DFT results

| formula | space group | system | method | remark | ⁶⁹Ga quadrupole coupling constant [MHz] | spin-up minus spin-down electron count in the atom's Voronoi cell [electrons] |
|---|---|---|---|---|---|---|
| wurtzite gallium nitride | #186 | niobium substitutional on gallium (Nb_Ga), charge +1, spin 1/2, about C1 symmetry, nucleus: Ga with 4 N at 1.93 to 1.96 Å, 3.28 Å from the atom with the most spin, the lower in isotropic coupling's size of 2 such | DD-PBE0 on HSE06 geometries | - | 10.4 | 0.010 |
| beta-Ga2O3 | C2/m | Mo on Ga's site, charge 0, spin 3/2, on the Ga site with 6 O at a mean 2.00 Å, about Cs symmetry, nucleus: Ga with 4 O at 1.82 to 1.86 Å, 3.37 Å from the atom with the most spin, mean of 2 alike | DD-PBE0 on HSE06 geometries | - | 14.4 | 0.005 |
| 4H-silicon carbide | - | pair made of a gallium substitutional on silicon and hydrogen in an interstitial position (Ga_Si–H_i), 4H polytype, charge -1, spin 1/2, on the quasi-cubic site of Si, about Cs symmetry, nucleus: Ga with 4 C at 1.99 to 2.01 Å, part of the defect, 2.42 Å from the atom with the most spin | r2SCAN on HSE06 geometries | this charge is never the stable one | -3.53 | 0.008 |
| θ-alumina | #12 | pair made of a gallium substitutional on aluminum and a vacancy on the oxygen sublattice (Ga_Al–V_O), charge +1, spin 1/2, on the Al site with 4 O at a mean 1.77 Å and the O site with 3 Al at a mean 1.83 Å, about Cs symmetry, nucleus: Ga with 3 O at 1.83 to 1.87 Å, part of the defect and with the most spin | PBEsol on HSE06 geometries | this charge is never the stable one | 17.6 | 0.444 |
| ordered Hf0.5Zr0.5O2 | #7 | pair made of a gallium substitutional on hafnium and a tungsten substitutional on hafnium (Ga_Hf–W_Hf), polar orthorhombic phase, Hf and Zr in alternate (001) planes, charge 0, spin 1/2, about C1 symmetry, nucleus: Ga with 6 O at 1.93 to 2.25 Å, part of the defect, 3.71 Å from the atom with the most spin | DD-PBE0 on HSE06 geometries | - | 9.48 | 0.000 |